DFT results

When the (0001) surface of hexagonal intermetallic CaPd2Au3 (space group P6/mmm) is calculated with RPA, on RPBE's structures, the RPA adsorption energy of CO is -1.35 eV.